{"formula": "Ni4Au2Si7", "sg": "C2/m", "case": "r2SCAN-optimized geometry with lattice parameters b < c < a", "xc": "HSE06 + Boltzmann transport with a constant mean free path", "remark": "not checked against measurements", "Δρ⊥/ρ0 (orbital, averaged over three axes, Bλ = 100 T·nm) [%]": 1.7, "Δρ⊥/ρ0 (orbital, averaged over three axes, Bλ = 1000 T·nm) [%]": 41, "three-axis-averaged longitudinal orbital magnetoresistance at Bλ = 100 T·nm [%]": 0.90, "three-axis-averaged longitudinal orbital magnetoresistance at Bλ = 1000 T·nm [%]": 19}
{"formula": "HfSn2", "sg": "P6222", "case": "r2SCAN structure", "xc": "r²SCAN + spin-orbit coupling + Boltzmann transport with a constant mean free path", "remark": "not checked against measurements", "Δρ⊥/ρ0 (orbital, averaged over three axes, Bλ = 100 T·nm) [%]": 1.1, "Δρ⊥/ρ0 (orbital, averaged over three axes, Bλ = 1000 T·nm) [%]": 43, "three-axis-averaged longitudinal orbital magnetoresistance at Bλ = 100 T·nm [%]": 0.74, "three-axis-averaged longitudinal orbital magnetoresistance at Bλ = 1000 T·nm [%]": 20}
{"formula": "ScFeB4", "sg": "Pbam", "case": "after r2SCAN structural relaxation, unit cell with c < a < b", "xc": "HSE06 + Boltzmann transport with a constant mean free path", "remark": "not checked against measurements", "Δρ⊥/ρ0 (orbital, averaged over three axes, Bλ = 100 T·nm) [%]": 0.96, "Δρ⊥/ρ0 (orbital, averaged over three axes, Bλ = 1000 T·nm) [%]": 50, "three-axis-averaged longitudinal orbital magnetoresistance at Bλ = 100 T·nm [%]": 0.10, "three-axis-averaged longitudinal orbital magnetoresistance at Bλ = 1000 T·nm [%]": 2.1}
{"formula": "La3Pt2", "sg": "R-3", "case": "r2SCAN lattice parameters and atomic positions", "xc": "LAK + Boltzmann transport with a constant mean free path", "remark": "not checked against measurements", "Δρ⊥/ρ0 (orbital, averaged over three axes, Bλ = 100 T·nm) [%]": 6.6, "Δρ⊥/ρ0 (orbital, averaged over three axes, Bλ = 1000 T·nm) [%]": 130, "three-axis-averaged longitudinal orbital magnetoresistance at Bλ = 100 T·nm [%]": 3.9, "three-axis-averaged longitudinal orbital magnetoresistance at Bλ = 1000 T·nm [%]": 61}
{"formula": "MgPd2", "sg": "Pnma", "case": "structure optimized with r2SCAN, axes chosen so that c > a > b", "xc": "r²SCAN + Boltzmann transport with a constant mean free path", "remark": "not checked against measurements", "Δρ⊥/ρ0 (orbital, averaged over three axes, Bλ = 100 T·nm) [%]": 2.5, "Δρ⊥/ρ0 (orbital, averaged over three axes, Bλ = 1000 T·nm) [%]": 52, "three-axis-averaged longitudinal orbital magnetoresistance at Bλ = 100 T·nm [%]": 1.0, "three-axis-averaged longitudinal orbital magnetoresistance at Bλ = 1000 T·nm [%]": 15}
{"formula": "rhodium triphosphide (RhP3)", "sg": "Im-3", "case": "r2SCAN lattice parameters and atomic positions", "xc": "HSE06 + Boltzmann transport with a constant mean free path", "remark": "not checked against measurements; its Fermi surface is small, so slight doping could change this greatly", "Δρ⊥/ρ0 (orbital, averaged over three axes, Bλ = 100 T·nm) [%]": 3.9, "Δρ⊥/ρ0 (orbital, averaged over three axes, Bλ = 1000 T·nm) [%]": 240, "three-axis-averaged longitudinal orbital magnetoresistance at Bλ = 100 T·nm [%]": 0.24, "three-axis-averaged longitudinal orbital magnetoresistance at Bλ = 1000 T·nm [%]": 3.1}
{"formula": "TlCu6S4", "sg": "I4/mmm", "case": "r2SCAN lattice parameters and atomic positions", "xc": "r²SCAN + Boltzmann transport with a constant mean free path", "remark": "not checked against measurements", "Δρ⊥/ρ0 (orbital, averaged over three axes, Bλ = 100 T·nm) [%]": 3.0, "Δρ⊥/ρ0 (orbital, averaged over three axes, Bλ = 1000 T·nm) [%]": 96, "three-axis-averaged longitudinal orbital magnetoresistance at Bλ = 100 T·nm [%]": 0.92, "three-axis-averaged longitudinal orbital magnetoresistance at Bλ = 1000 T·nm [%]": 24}
{"formula": "B20 RhSi", "sg": "P213", "case": "r2SCAN structure", "xc": "r²SCAN + spin-orbit coupling + Boltzmann transport with a constant mean free path", "remark": "not checked against measurements", "Δρ⊥/ρ0 (orbital, averaged over three axes, Bλ = 100 T·nm) [%]": 2.1, "Δρ⊥/ρ0 (orbital, averaged over three axes, Bλ = 1000 T·nm) [%]": 67, "three-axis-averaged longitudinal orbital magnetoresistance at Bλ = 100 T·nm [%]": 0.32, "three-axis-averaged longitudinal orbital magnetoresistance at Bλ = 1000 T·nm [%]": 3.9}
{"formula": "Ba5Pb3", "sg": "I4/mcm", "case": "r2SCAN structure", "xc": "r²SCAN + spin-orbit coupling + Boltzmann transport with a constant mean free path", "remark": "not checked against measurements; the structure isn't fully relaxed", "Δρ⊥/ρ0 (orbital, averaged over three axes, Bλ = 100 T·nm) [%]": 1.3, "Δρ⊥/ρ0 (orbital, averaged over three axes, Bλ = 1000 T·nm) [%]": 76, "three-axis-averaged longitudinal orbital magnetoresistance at Bλ = 100 T·nm [%]": 0.12, "three-axis-averaged longitudinal orbital magnetoresistance at Bλ = 1000 T·nm [%]": 2.2}
{"formula": "AuCu3-type YSn3", "sg": "Pm-3m", "case": "r2SCAN structure", "xc": "PBEsol + Boltzmann transport with a constant mean free path", "remark": "not checked against measurements", "Δρ⊥/ρ0 (orbital, averaged over three axes, Bλ = 100 T·nm) [%]": 2.6, "Δρ⊥/ρ0 (orbital, averaged over three axes, Bλ = 1000 T·nm) [%]": 53, "three-axis-averaged longitudinal orbital magnetoresistance at Bλ = 100 T·nm [%]": 1.9, "three-axis-averaged longitudinal orbital magnetoresistance at Bλ = 1000 T·nm [%]": 28}
{"formula": "Lu6MoSb2", "sg": "P-62m", "case": "r2SCAN lattice parameters and atomic positions", "xc": "HSE06 + Boltzmann transport with a constant mean free path", "remark": "not checked against measurements; without dispersion, so weakly bound layers or chains may lie too far apart", "Δρ⊥/ρ0 (orbital, averaged over three axes, Bλ = 100 T·nm) [%]": 5.3, "Δρ⊥/ρ0 (orbital, averaged over three axes, Bλ = 1000 T·nm) [%]": 210, "three-axis-averaged longitudinal orbital magnetoresistance at Bλ = 100 T·nm [%]": 2.0, "three-axis-averaged longitudinal orbital magnetoresistance at Bλ = 1000 T·nm [%]": 30}
{"formula": "ScAuGe", "sg": "P63mc", "case": "r2SCAN lattice parameters and atomic positions", "xc": "HSE06 + Boltzmann transport with a constant mean free path", "remark": "not checked against measurements; its Fermi surface is small, so slight doping could change this greatly", "Δρ⊥/ρ0 (orbital, averaged over three axes, Bλ = 100 T·nm) [%]": 1.9, "Δρ⊥/ρ0 (orbital, averaged over three axes, Bλ = 1000 T·nm) [%]": 110, "three-axis-averaged longitudinal orbital magnetoresistance at Bλ = 100 T·nm [%]": 0.28, "three-axis-averaged longitudinal orbital magnetoresistance at Bλ = 1000 T·nm [%]": 7.4}
{"formula": "MoZn7", "sg": "Fm-3m", "case": "r2SCAN structure", "xc": "HSE06 + Boltzmann transport with a constant mean free path", "remark": "not checked against measurements", "Δρ⊥/ρ0 (orbital, averaged over three axes, Bλ = 100 T·nm) [%]": 1.1, "Δρ⊥/ρ0 (orbital, averaged over three axes, Bλ = 1000 T·nm) [%]": 37, "three-axis-averaged longitudinal orbital magnetoresistance at Bλ = 100 T·nm [%]": 0.30, "three-axis-averaged longitudinal orbital magnetoresistance at Bλ = 1000 T·nm [%]": 6.9}
{"formula": "Zr5Sn3N", "sg": "P63/mcm", "case": "r2SCAN lattice parameters and atomic positions", "xc": "PBEsol + Boltzmann transport with a constant mean free path", "remark": "not checked against measurements", "Δρ⊥/ρ0 (orbital, averaged over three axes, Bλ = 100 T·nm) [%]": 4.8, "Δρ⊥/ρ0 (orbital, averaged over three axes, Bλ = 1000 T·nm) [%]": 120, "three-axis-averaged longitudinal orbital magnetoresistance at Bλ = 100 T·nm [%]": 2.0, "three-axis-averaged longitudinal orbital magnetoresistance at Bλ = 1000 T·nm [%]": 26}
{"formula": "HgPt2Se3", "sg": "P-3m1", "case": "r2SCAN lattice parameters and atomic positions", "xc": "r²SCAN + Boltzmann transport with a constant mean free path", "remark": "not checked against measurements", "Δρ⊥/ρ0 (orbital, averaged over three axes, Bλ = 100 T·nm) [%]": 10, "Δρ⊥/ρ0 (orbital, averaged over three axes, Bλ = 1000 T·nm) [%]": 290, "three-axis-averaged longitudinal orbital magnetoresistance at Bλ = 100 T·nm [%]": 3.8, "three-axis-averaged longitudinal orbital magnetoresistance at Bλ = 1000 T·nm [%]": 35}
{"formula": "skutterudite LaPt4Ge12", "case": "r2SCAN lattice parameters and atomic positions", "xc": "PBEsol + Boltzmann transport with a constant mean free path", "remark": "not checked against measurements", "Δρ⊥/ρ0 (orbital, averaged over three axes, Bλ = 100 T·nm) [%]": 6.2, "Δρ⊥/ρ0 (orbital, averaged over three axes, Bλ = 1000 T·nm) [%]": 120, "three-axis-averaged longitudinal orbital magnetoresistance at Bλ = 100 T·nm [%]": 3.4, "three-axis-averaged longitudinal orbital magnetoresistance at Bλ = 1000 T·nm [%]": 44}